First-principles data

Compound, Case, Method, Remark, Result
Ni_5 adsorbed on F-covered α-cristobalite SiO₂(101) (4.9 F/nm²), "minimum-energy configuration found, non-reacted with the surface", rev-vdW-DF2, the same calculation in r2SCAN+rVV10 missed its lab check; rests on an intact structure that is metastable against reacting with the surface, energy to split into supported clusters of 3 and 2 atoms 3.41 eV
hydroxylated monoclinic ZrO₂ (-111) facet with 4.5 μ-OH groups per nm², "O atom (bonded to H and C, and to Zr of the surface; donating an H bond to O) of intact adsorbed HCOOH, coverage = 0.75/nm2", r2SCAN ΔSCF on r2SCAN+rVV10 geometries, "not checked against measurements; at best metastable, as a reacted form is lower; a bond of the surface opens", ΔE_B(O 1s) referenced to gas-phase HCOOH (O bonded to H and C) -3.46 eV; initial-state part of the O 1s shift (relative to O bonded to H and C in gaseous HCOOH) -1.34 eV; final-state (screening) part of the O 1s shift (relative to O bonded to H and C in gaseous HCOOH) -2.12 eV